zinc-blende AlAs, substitutional Ge on the As site, 1 × 10^20 defects per cm^3, each with charge +1 and 2 unpaired electrons, no phonon scattering by free carriers; PBEsol (partly with r2SCAN force constants) + T-matrix and Boltzmann transport (remark: the same calculation in r2SCAN missed its lab check on dopants that give free carriers; leaves out scattering by the defect's spin or reorientation; rough, as its electronic state depends on the k-points; sensitive to a small gap between the defect's levels); κ_L (300 K, defect mass perturbation only): 70.4 W/m-K
4H-SiC (space group P6₃mc), Co in an interstitial position, 4H polytype, charge +1, 2 unpaired electrons, no free-carrier scattering, direction-averaged; PBEsol (partly with r2SCAN force constants) + T-matrix and Boltzmann transport (remark: the same calculation in r2SCAN missed its lab check on dopants that give free carriers; the defect's scattering is probably a little low; leaves out scattering by the defect's spin or reorientation; rough, as it's largely extrapolated to long waves); lattice part of the thermal conductivity at 300 K with 1 × 10²¹ defects per cm³: 71.0 W/m-K
Te1 Zn1 (space group F4̄3m), substitutional Al on the Zn site, charge +1, defect conc. 1E20 cm-3, w/o free-carrier scattering; r2SCAN + T-matrix and Boltzmann transport (remark: this method missed its lab check on dopants that give free carriers); κ_L (300 K, defect mass perturbation only): 17.2 W/m-K
rutile SnO₂, substitutional Mg on the Sn site, q = -1, S = 1/2, no electron-phonon scattering, defect density 1e20 cm⁻³, orientational average; r2SCAN + T-matrix and Boltzmann transport (remark: this method missed its lab check on dopants that give free carriers; the defect's scattering is probably a little low; leaves out scattering by the defect's spin or reorientation; the change in the bonds probably reaches beyond the atoms calculated; sensitive to a small gap between the defect's levels); LTC at 300 K with the defect modelled solely by changes in interatomic force constants: 30.9 W/m-K
bixbyite In2O3 (space group Ia-3), Si on O's site, charge +4, Si relaxed off the site, like an interstitial beside a vacancy, no free-carrier scattering; PBEsol (partly with r2SCAN force constants) + T-matrix and Boltzmann transport (remark: the same calculation in r2SCAN missed its lab check on dopants that give free carriers; the defect's scattering is probably a little low); κ_L at 300 K with 1 × 10¹⁷ defects/cm³: 12.8 W/m-K; phononic thermal conductivity at 300 K with 1 × 10¹⁸ defects per cubic centimeter: 12.4 W/m-K; κ_ph (T = 300 K, n_def = 1 × 10¹⁹ cm⁻³): 10.4 W/m-K; κ_L at 300 K with 1 × 10²⁰ defects/cm³: 5.92 W/m-K
β-Ga2O3 (space group C2/m), interstitial Zn, charge +2, no free-carrier scattering, averaged over directions; PBEsol (partly with r2SCAN force constants) + T-matrix and Boltzmann transport (remark: the same calculation in r2SCAN missed its lab check on dopants that give free carriers; the defect's scattering is probably a little low); κ_L at 300 K with 1 × 10¹⁷ defects/cm³: 17.0 W/m-K; phononic thermal conductivity at 300 K with 1 × 10¹⁸ defects per cubic centimeter: 16.9 W/m-K; κ_ph (T = 300 K, n_def = 1 × 10¹⁹ cm⁻³): 16.1 W/m-K; κ_L at 300 K with 1 × 10²⁰ defects/cm³: 12.3 W/m-K; lattice part of the thermal conductivity at 300 K with 1 × 10²¹ defects per cm³: 6.26 W/m-K
Ga1 In1 O4 Zn1 (space group R3m), substitutional Na on the Zn site, ordered approximant, net defect charge -1 e, 1×10²⁶ defects/m³, e-ph scattering omitted; HSE06 (partly with r2SCAN force constants) + T-matrix and Boltzmann transport (remark: the same calculation in r2SCAN missed its lab check on dopants that give free carriers; the defect's scattering is probably a little low; the change in the bonds probably reaches beyond the atoms calculated; the real, disordered material conducts heat much less well); phonon thermal conductivity parallel to the c-axis at T = 300 K: 16.8 W/m-K
AlSb (space group F-43m), Co on Al's site, charge -1, 3 unpaired electrons, no free-carrier scattering, 1e20 defects/cm³; PBEsol (partly with r2SCAN force constants) + T-matrix and Boltzmann transport (remark: the same calculation in r2SCAN missed its lab check on dopants that give free carriers; the defect's scattering is probably a little low; leaves out scattering by the defect's spin or reorientation); LTC at 300 K with the defect modelled solely by changes in interatomic force constants: 34.4 W/m-K
zinc-blende InAs (space group F-43m), interstitial Zn, charge +2, no free-carrier scattering, 1e20 defects/cm³; HSE06 (partly with r2SCAN force constants) + T-matrix and Boltzmann transport (remark: the same calculation in r2SCAN missed its lab check on dopants that give free carriers; the defect's scattering is probably a little low); lattice contribution to thermal conductivity at 300 K including boundary scattering with L_b = 20 nm: 2.68 W/m-K; lattice contribution to thermal conductivity at 300 K including boundary scattering with L_b = 100 nm: 5.26 W/m-K; lattice contribution to thermal conductivity at 300 K including boundary scattering with L_b = 1000 nm: 10.2 W/m-K